K<sub>4</sub>Na<sub>2</sub>PAs (P-6m2) by PBEsol => theoretical smallest direct gap 0.300 eV
Ni3Si (Pm-3m) by HSE06 => energy of formation -0.40 eV/atom; vs measured: formation enthalpy = -35.5 kcal/mol (298 K)
hexagonal titanium diboride by HSE12s => theoretical band gap 0.00 eV; vs measured: band gap = 0 eV (a metal, no gap)
ZrTiAl<sub>6</sub> (P4/mmm) by PBEsol+SOC (remark: doubtful) => density of states within about 0.2 eV of the Fermi level 0.561 states/eV per atom
Y<sub>4</sub>Fe<sub>4</sub>B<sub>3</sub>C (I4mm) by PET-OMat-S (machine-learned potential) (remark: doubtful: it relaxed to a cell whose proportions differ from the given one's by over 8%) => volume 15.8 Å³/atom
K<sub>2</sub>PtP<sub>2</sub> (Cmcm) by HSE06 (remark: doubtful) => hole mass (harmonic mean over directions) 0.496 m_e
InGa<sub>3</sub>P<sub>2</sub>Sb<sub>2</sub> (R3m), +4.5% shear strain between [11-20] and [1-100] by PBEsol => lowest optical phonon at the zone centre (negative if imaginary) 27.68 cm⁻¹
SrZnCdF<sub>6</sub> (P312) by SevenNet-0 (machine-learned potential) => energy of formation -2.78 eV/atom
tristrontium aluminate (I4/mmm) by optPBE-vdW => hole mass (harmonic mean over directions) 1.118 m_e
InAlGa2N3As (Pm, monoclinic) by r2SCAN => volume 14.7 Å³/atom
Cs<sub>2</sub>KAl<sub>3</sub>Bi<sub>3</sub>H<sub>3</sub> (R3) by TM => hole mass (harmonic mean over directions) 0.121 m_e
W<sub>2</sub>Co<sub>3</sub>Al (Cmmm), -3.6% biaxial strain in the (001) plane by LDA => density of states within about 0.2 eV of the Fermi level 0.947 states/eV per atom
BiSbAlS<sub>4</sub>Cl (Cm) by HSE06+D3(BJ) (remark: without LO-TO splitting) => top optical phonon 370 cm-1
SrAlGaB<sub>2</sub>O<sub>7</sub> (R3), +3% biaxial strain in the (0001) plane by MACE-MPA-0 (machine-learned potential) => lowest optical phonon at the zone centre (negative if imaginary) 47.13 cm⁻¹
TiRhCu<sub>2</sub> (I4/mmm) by OFR2 => density of states within about 0.2 eV of the Fermi level 0.416 states/eV per atom, mean Fermi velocity 3.933 10⁵ m/s
potassium metaaluminate (Pna2<sub>1</sub>) by MACE-MPA-0+D3(BJ) (machine-learned potential) => energy of formation -2.78 eV/atom; vs measured: KAlO2 (Pbca): formation enthalpy = -1141 kJ/mol (298 K)
Al<sub>2</sub>ZnGeN<sub>4</sub> (I-4) by B1WC => theoretical smallest direct gap 4.015 eV
SnHg<sub>4</sub>Se<sub>5</sub> (I-4) by MACE-MPA-0 (machine-learned potential) (remark: without LO-TO splitting) => top optical phonon 141 cm-1
Cu4BP (P4/mmm) by r2SCAN => volume 11.9 Å³/atom
Pb<sub>9</sub>Te<sub>2</sub>Se (C2/m) by r2SCAN => density of states within about 0.4 eV of the Fermi level 0.489 states/eV per atom
BaSrTlTaO<sub>6</sub> (F-43m) by r2SCAN (remark: doubtful) => hole mass (harmonic mean over directions) 0.626 m_e
In4AlAs5 (I-4m2) by PET-OMAD-S (machine-learned potential) => volume 27.1 Å³/atom
Sr<sub>2</sub>PtPd (Fm-3m) by PBEsol (remark: without LO-TO splitting) => top optical phonon 144 cm-1
Al<sub>3</sub>B<sub>3</sub>As<sub>4</sub>Sb<sub>2</sub> (P3m1) by SG4 => lowest optical phonon at the zone centre (negative if imaginary) 34.90 cm⁻¹